First-principles data

optB86b-vdW on r²SCAN geometries run on WC (P-6m2), yttrium diffusion via vacancies, W-substitutional, in a pair with V_W, rich limits at Δμ_i = 0 or zero vacancy formation energy, whichever is reached first, without other compounds (remark: the same calculation in r2SCAN missed its lab check; may not be converged with the cell's size; diffusion in real samples may be far faster) finished: activation energy for diffusion including vacancy formation in the tungsten-rich limit = 9.44 eV, activation energy for diffusion including vacancy formation in the carbon-rich limit = 8.95 eV
HSE06 run on baddeleyite (ZrO2), (N_O + Ta_Zr) complex, charge +1, spin 1/2, on the O site with 3 Zr at a mean 2.09 Å, about C1 symmetry, nucleus: N with 1 Ta at 2.03 Å and 2 Zr at 2.18 to 2.25 Å, part of the defect and with the most spin (remark: this charge is never the stable one) finished: ¹⁴N A-tensor eigenvalue of smallest magnitude = -17.1 MHz, ¹⁴N A-tensor eigenvalue of intermediate magnitude = -18.0 MHz, largest-magnitude principal value of the ¹⁴N hyperfine tensor = 91.3 MHz, core polarisation term of the ¹⁴N isotropic HFCC = -37.1 MHz